r²SCAN+rVV10 run on a-Se0.59As0.23Ge0.18 (remark: a learned potential made the glass) finished: mass density (ρ) = 4.286 g cm⁻³, elastic modulus = 15.4 GPa, average coordination number = 2.59, average nearest-neighbor bond length = 2.409 Å, formation energy E_f = -0.123 eV/atom